Computed values

According to DFT-r2SCAN, P migration by the interstitial mechanism in ZrSi2 (Cmcm) (at rest P takes a site of Si and pushes that atom out, at the highest saddle for diffusion in three dimensions, P next to 2 Si and 3 Zr) has a net Bader charge of phosphorus of -1.83 e and a P Bader volume of 17.8 Å^3.